Computed values

Crystal, Case, Functional, Remark, Quadrupole coupling C_Q of ¹⁷O [MHz]
non-crystalline InGaZnO4 formed by cooling at 270 kelvin per picosecond, "O atom (bonded to 1 In, 1 Ga and 2 Zn; 3.13 Å from the defect) at an O vacancy holding one H (charge +1; as H on metal; the missing O was bonded to 1 In and 2 Zn; nearest metals Zn at 1.8 Å, In at 2.2 Å, Zn at 2.3 Å, In at 2.8 Å and Ga at 3.1 Å)", LAK on r2SCAN geometries, such values missed their lab check; a learned potential made the glass; includes a lasting rearrangement of the glass, 3.61